Computed values

According to SevenNet-0 (machine-learned potential), BaSrMgSi2O7 in P21 has an enthalpy of mixing ΔH_mix from the P-421m end members Ba₂MgSi₂O₇ and Sr₂MgSi₂O₇ of 1.638 meV per atom.